DFT results

Q: What does HSE give for neutral v_Rh in Pt3RhCa2 (space group R-3m) (24-atom cell)?
A: The density of states within about 0.4 eV of the Fermi energy is 0.439 states/eV per atom.

Q: What does r²SCAN give for In_Co in ZrCo2Si2 (space group I4/mmm) (1 in 10)?
A: The lattice constant a is 3.754 Å, the lattice parameter c is 9.791 Å, the mean distance between the dopant and its 4 nearest neighbours is 2.477 Å and the change in cell volume per atom is 3.897 %.

Q: What does r2SCAN+rVV10 give for Mn2ScYCSi2 (space group Cm)?
A: The formation energy from the elements is -0.66 eV/atom.

Task: estimate the TM result for Cl substituting for C in Lu3TlC (space group Pm-3m) (1 in 8) (remark: doubtful: it includes the strain energy of another functional's geometry).
Answer: ΔE_sub 0.23 eV

Q: What does HSE give for Zn3La4Mg (space group Pmmm)?
A: The density of states within about 0.4 eV of the Fermi energy is 0.830 states/eV per atom.

Task: estimate the r2SCAN+D3(BJ)-ATM result for Ga6NP4As (space group R3).
Answer: electron effective mass 0.12 m_e

Task: estimate the PET-OMat-S (machine-learned potential) result for Zr substituting for In (site 2 of 2) in InSb-IV (space group Cmcm) (1 in 12).
Answer: ΔE_sub -0.66 eV

Task: estimate the r2SCAN+D4 result for the (100) surface of Bi2O2Se (space group C2/c) (16.5 Å film).
Answer: CBM depth below vacuum 2.88 eV

Q: What does GGA-PBEsol give for a (010)-oriented Mo3Ti4 surface (space group Cm) (7.9 Å film)?
A: The electron work function is 3.62 eV.

Task: estimate the WC result for TiHf3C2N2 (space group P4/mmm).
Answer: density of states within about 0.4 eV of the Fermi energy 0.283 states/eV per atom

Task: estimate the GGA-PBEsol result for a (001)-oriented PtU surface (space group Cmcm) (4.0 Å film) (remark: doubtful).
Answer: maximum spin magnetic moment on a single atom 1.715 Bohr magnetons

Q: What does HSE give for In8Al15GeAs20Sb4 (space group P3m1)?
A: The computed gap between the highest occupied and lowest unoccupied levels is 0.000 eV.

Task: estimate the r²SCAN result for P_Se (next to 1 As and 1 Se) in As2Se5 (arsenic pentaselenide) (space group Fdd2) (1 in 20).
Answer: ΔE_sub 1.15 eV

Task: estimate the GGA-PBEsol result for neutral v_Ge (site 9 of 11) in SnGe11Si2 (space group Cm) (42-atom cell, from the pure elements) (remark: doubtful).
Answer: defect formation energy 2.12 eV

Task: estimate the r2SCAN+rVV10 result for RbLi2InCl6 (space group R-3).
Answer: reciprocal of the direction-averaged inverse hole effective mass 1.613 m_e

Task: estimate the GGA-PBEsol result for Ga2ZnPoTe3 (space group Cm).
Answer: mean separation ⟨d⟩ between polonium and its 3 closest neighbors 2.724 Å and mean separation ⟨d⟩ between tellurium and its 3 closest neighbors 2.646 Å

Q: What does HSE give for a (010)-oriented Ir5Mo surface (space group C2/m) (3.8 Å film)?
A: The electron work function is 5.44 eV.

Task: estimate the GGA-PBEsol result for the (100) surface of Ca2PdH4 (space group I4/mmm) (5.3 Å film).
Answer: surface energy 1.11 J/m^2

Q: What does r²SCAN give for Cu_Co (site 3 of 3) in Co3W (space group I4/mmm) (1 in 24)?
A: The density of states within about 0.4 eV of the Fermi energy is 0.636 states/eV per atom, the near-EF spin polarization is -17.11 %, the total magnetic moment per cell is 11.33 Bohr magnetons and the maximum spin magnetic moment on a single atom is 1.251 Bohr magnetons.

Q: What does TM give for a (100)-oriented Bi2MgSr2 surface (space group Cmc2_1) (9.7 Å film) (remark: doubtful: it includes the strain energy of another functional's geometry)?
A: The surface energy is 0.77 J/m^2.

Task: estimate the DFT-LDA result for the (110) surface of CaZrIr2 (space group P4/mmm) (11.4 Å film) (remark: doubtful: it includes the strain energy of another functional's geometry).
Answer: surface energy 1.89 J/m^2

Task: estimate the MACE-MPA-0 (machine-learned potential) result for a (100)-oriented InIr8 surface (space group I4/mmm) (8.2 Å film).
Answer: surface energy 2.78 J/m^2

As measured, Si (Cmcm) has a band gap of 1.3 eV (orthorhombic o-Si24 (CAS zeolite type), quasidirect, approximate).
Q: What does HSE give for open-framework silicon (Si24)?
A: The computed largest Eg near the Fermi energy is 1.047 eV and the computed gap between the highest occupied and lowest unoccupied levels is 1.047 eV.

Task: estimate the DFT-LDA result for a (10-11)-oriented PdPt2Ca4 surface (space group R-3m) (8.3 Å film).
Answer: density of states within about 0.2 eV of the Fermi energy 0.485 states/eV per atom